Simulation summary

According to PET-OMat-S (machine-learned potential), GaAl2In3N5Sb [Cm, no. 8] has an isotropic shear modulus μ (Hill approximation) of 25.92 GPa, an isotropic Young's modulus in the Voigt–Reuss–Hill (VRH) scheme of 68.99 GPa, a polycrystalline Poisson's ratio ν (Hill average) of 0.331, a speed of sound (longitudinal, polycrystalline) of 4.314 km/s, a S-wave velocity of the polycrystalline material of 2.171 km/s and a Debye characteristic temperature from elastic data of 284.1 K.